At the DFT-r2SCAN level, cesium hexafluoroaurate (CsAuF6) (space group R-3) shows an atomic volume of 18 A^3/atom.